Simulation summary

At the r2SCAN+rVV10 level, the Sc2Cd2O (0001) surface (P-3m1) shows a specific surface energy of 1.1 J/m^2.
At the r2SCAN level, the (001) surface of CeBiNTe2 (P4/nmm) shows a specific surface energy of 0.1 J/m^2.
At the r2SCAN level, the CsAuZn (01-12) surface (R-3m) shows a specific surface energy of 0.3 J/m^2.
According to r2SCAN, the silicon ditelluride (100) surface (I-42d) has a specific surface energy of 0.4 J/m^2.